Computed values

With HSE06, we obtain for interstitial Si near the interface of SiO2 on Si(001) (model 3) (2.3 Å into the amorphous SiO2 from interface 1, bonded to 2 O + 2 Si at charge +2, bonded to 3 Si at charge -2) (remark: one site in one model; one charge is only metastable; includes a wider rearrangement of the stack; the defect moves or rebonds away from this site; not converged with the cell's size; its depth differs with its charge; this method missed its lab check) a 0/-2 trap level above the silicon valence band edge of 2.50 eV, a (0/-2) charge transition level below the CBM of Si of -1.37 eV, a (0/-2) charge transition level above the VBM of amorphous SiO$_2$ of 5.95 eV and an E$_c$ − E(0/-2), amorphous SiO$_2$ of 1.53 eV.